Calculated properties

Within a mean-field microkinetic model on rev-vdW-DF2 (worse than guessing on published processes), Mo-on-Mo(321) thermal ALD with a Mo(EtPh)2 dose ahead of each O2 dose (doses: 10 Pa for 2 s then 100 Pa for 10 s, with 5 s purges, PhEt: ethylbenzene) (remark: this model missed its lab check; the growth of metal is probably false, as such processes give oxides; every site acts as a step edge in the model; the precursor already loosens a ligand as it lands; the model has no sink for the precursor's carbon, so any that stays limits growth; saturation is unsure, as dense layers rebuild the surface; no growth of Mo, with solid MoO2 favoured; that may be false, as this functional puts deposition too far uphill; the lack of growth may be false, as a ligand can't leave in the model) is found to have a net Mo deposition per ALD cycle at 100 °C of 0.00 atoms/nm², a net Mo deposition per ALD cycle at 200 °C of 0.00 atoms/nm² and a net Mo deposition per ALD cycle at 300 °C of 0.00 atoms/nm².

thermal ALD of MoSi2 on Si-terminated hexagonal MoSi2(10-11) from MoOCl4, then SiH2I2 (doses: 10 Pa for 2 s then 100 Pa for 10 s, with 5 s purges) was studied in a mean-field microkinetic model on rev-vdW-DF2 (worse than guessing on published processes) (remark: this model missed its lab check; some by-products' volatility is assumed; saturation is unsure, as dense layers rebuild the surface; no growth of MoSi2; that may be false, as this functional puts deposition too far uphill; the amount may depend on the film's assumed reach; not yet steady), where its net Mo deposition per ALD cycle at 300 °C equals -0.013 atoms/nm², its net Si deposition per ALD cycle at 300 °C equals -0.018 atoms/nm², its net Mo deposition per ALD cycle at 400 °C equals -0.065 atoms/nm² and its net Si deposition per ALD cycle at 400 °C equals -0.13 atoms/nm².